DFT results

compound, system, functional, result
aqueous [Ga(C6H5O3)(H2O)4]²⁺, "octahedral, singlet, ligand bound by 1 carbonyl O and 1 phenolic O; ligand, in any protonation state: maltolate", B3LYP-D4/C-PCM with no outer waters, O–H bond length for the most positively charged H 0.974 Å; zero point energy E_ZP 535.0 kJ/mol; coordination number of Ga 6
aqueous [Zn(C₂H₆O₇P₂)(H₂O)₄] complex, "octahedral, singlet, ligand bound by 2 phosphoryl O, protonated at alcohol O and phosphoryl O ×2; ligand, in any protonation state: 1-hydroxyethane-1,1-diphosphonate", B3LYP-D4/C-PCM with no outer waters, O–H bond length for the most positively charged H 0.972 Å; zero point energy E_ZP 542.2 kJ/mol; coordination number of Zn 6
ZrCl₅(H₂O)⁻ (aq), "six-coordinate octahedral, total spin 0", B3LYP-D4/C-PCM with no outer waters, O–H bond length for the most positively charged H 0.972 Å; zero point energy E_ZP 76.7 kJ/mol; coordination number of Zr 6
[Fe(H₂P₂O₇)(H₂O)₄]⁺ cation in water, "octahedral, sextet, ligand bound by 2 phosphoryl O, protonated at phosphoryl O ×2; ligand, in any protonation state: pyrophosphate", B3LYP-D4/C-PCM with no outer waters, O–H bond length for the most positively charged H 0.973 Å; zero point energy E_ZP 401.5 kJ/mol; coordination number of Fe 6
aqueous [Ti(C₃H₆NO₃)(OH)₃(H₂O)] complex, "distorted octahedral, singlet, ligand bound by 1 amine N and 1 carboxyl O, protonated at alcohol O; ligand, in any protonation state: L-serinate", B3LYP-D4/C-PCM with no outer waters, O–H bond length for the most positively charged H 0.970 Å; zero point energy E_ZP 438.5 kJ/mol; coordination number of Ti 6
[Ga(C₂H₇NO)(C₂H₈NO)(OH)(H₂O)₂]³⁺ complex in water, "octahedral, singlet, ligand bound by 2 alcohol OH and 1 amine N, protonated at amine N and coordinated alcohol O ×2; ligand, in any protonation state: ethanolamine", B3LYP-D4/C-PCM with no outer waters, O–H bond length for the most positively charged H 0.974 Å; zero point energy E_ZP 738.2 kJ/mol; coordination number of Ga 6
[Hf(C₄H₃O₆)(OH)₃(H₂O)]²⁻ anion in water, "distorted octahedral, singlet, ligand bound by 1 alcohol O and 1 carboxyl O, protonated at alcohol O; ligand, in any protonation state: L-tartrate", B3LYP-D4/C-PCM with no outer waters, O–H bond length for the most positively charged H 0.969 Å; zero point energy E_ZP 366.8 kJ/mol; coordination number of Hf 6
[Cd(C₅H₇O₂)(H₂O)₅]⁺ cation in water, "pentagonal bipyramidal, singlet, ligand bound by 2 carbonyl O; ligand, in any protonation state: acetylacetonate", B3LYP-D4/C-PCM with no outer waters, O–H bond length for the most positively charged H 0.971 Å; zero point energy E_ZP 606.9 kJ/mol; coordination number of Cd 7